First-principles data

| Compound | System | Theory | Remark | log10 of the site-normalised net rate (s⁻¹) at 150 °C, parallel reactions not considered | log10 of the site-normalised net rate (s⁻¹) at 250 °C, parallel reactions not considered | log10 of the site-normalised net rate (s⁻¹) at 350 °C, parallel reactions not considered |
|---|---|---|---|---|---|---|
| OH-terminated amorphous SiO2 (4.1 OH nm⁻²) | reaction [C11H19O2]* + HfCp(NMe2)3 → NMe2* + [C11H19O2]Hf(C5H5)(NMe2)2 (HfCp(NMe2)3 = (cyclopentadienyl)tris(dimethylamido)hafnium) at a full inhibitor layer of 2,2,6,6-tetramethyl-3,5-heptanedione (enol) (bound by Hthd + OH* → C11H19O2* + H2O; 1.4 per nm²), lateral cell area 1.45 nm², under 10 Pa of gas | transition-state theory on HSE06-D3(BJ)//r²SCAN+rVV10 | not checked against measurements; from a constrained structure, not a true saddle; one patch of a glass that a learned potential made; the final products' energy is unknown; the reference layer relaxed to a lower form; the slab has a lower form; with estimated vibrations | -49.6 | -41.2 | -35.5 |